| compound | symmetry | functional | remark | ΔH_mix relative to Ta4Mo3Ir (Pmmm) and Ta4Re3Ir (Pmmm) [meV per atom] |
|---|---|---|---|---|
| IrMo2ReTa4 | Pmmm | DFT-r2SCAN | doubtful: the cell and its end members may not have kept one structure | -41.59 |
| IrMoRe2Ta4 | Pmmm | DFT (LDA) | doubtful: the cell and its end members may not have kept one structure | -17.01 |